Simulation summary

compound; space group; system; method; remark; magnetic moment per atom [μB per atom]; observed
LaFeO3; Imma; -; HISS; -; 1.0; LaFeO3 (orthorhombic perovskite, Pnma): saturation moment per atom = 0.0088 μB (single crystal, in a saturating field, weak ferromagnetic moment of canted antiferromagnet, bulk)
Mn6SSeTe4; P3m1; -; DFT (r2SCAN); -; 2.5; -
MnFeCo3Ni3; C2/m; -; vdW-DF2; -; 1.5; -
C4H16Cl4FeN2; P2_1/c; under an applied pressure of 2 GPa; PBEsol+SOC; -; 0.1; -
DyCu2Si2; I4/mmm; under uniaxial strain of -1% in the [001] direction; PBEsol+SOC; -; 0.9; -
HoOF; R-3m; -; DD-RSH-CAM; -; 1.3; -
Sc3HfCo4; Pmmm; +1.5% biaxial strain in the (001) plane, other dimensions held; DFT (r2SCAN); -; 0.2; -
Sr3RuO6; C2/m; -0.5% uniaxial strain along [100]; DFT (r2SCAN); -; 0.2; -
Mn2ZnC; R-3m; -; optB86b-vdW; -; 1.0; -
C14H16Cu2N8S4; P-1; -; MN15; -; 0.0; -
HfTi2Cr2N5; R3m; -; r2SCAN+rVV10; -; 0.5; -
TlCdCrCl6; P312; -; vdW-DF2; -; 0.3; -
Sr2CoO3Cl; P4/nmm; spins ferromagnetic; HISS; -; 0.3; -
Fe5RuPd4; Cmmm; biaxially strained by -1% in the (100) plane; DFT (PBEsol); -; 1.5; -
Pd6NiBi; P4/mmm; -; hybrid DFT (HSE06); -; 0.3; -
Co2Pt2Ni3; Cmmm; -; DFT (r2SCAN); -; 1.0; -
RuGaO3; R-3; -; DFT (PBEsol); -; 0.2; -
Fe3PdPtNi7; Pmmm; -; DFT (r2SCAN); -; 1.3; -
GdCuAl4Ge2; R-3m; -; hybrid DFT (HSE06); -; 0.9; -
HfV3S5Te3; P3m1; -; DFT (LDA); -; 0.2; -
CuMoO4; Cmcm; -; WC; -; 0.2; -
TaRuFeIn; F-43m; at the lattice parameters of TaRuFeAl; r2SCAN+rVV10; -; 0.0; -
GaFe; Pm-3m; -; DFT (PBEsol); -; 0.3; -
pyrochlore Lu2V2O7; -; under an applied pressure of 8 GPa; DFT (r2SCAN); -; 0.2; Lu2V2O7 (pyrochlore, Fd-3m) at ambient pressure: saturation moment per atom = 0.169 μB (4.2 K)
Mn5Ir4; I4/mmm; at 3 GPa; HSE12s; not the ground state; 2.3; -
ReAu3Cu; C2/c; -3% biaxial (100) strain at constant perpendicular cell length; HSE12s; -; 0.5; -
C2H8MnN2O4Te2; P2_1/c; under an applied pressure of 8 GPa; PBEsol+SOC; -; 0.3; -
Mn3Si2Te6; P-31c; at 4.5 GPa; DFT (r2SCAN); not the ground state; 1.0; -
LaCr2SiGeC; P4mm; -; WC; -; 0.4; -
Mg2GdCu; I4/mmm; -; DFT (r2SCAN); -; 0.0; -
Ti8CoZn3; P4/mmm; -; AM05; -; 0.0; -
FeAu4Cu3; Pmmm; -; DFT (PBEsol); -; 0.4; -